Computed values

Q: What does ωB97X-D3(BJ) give for gaseous CFBrI (name: bromofluoroiodomethyl radical)?
A: The Hirshfeld spin population on the Br atom is 0.14 and the Hirshfeld spin population on the I atom is 0.14.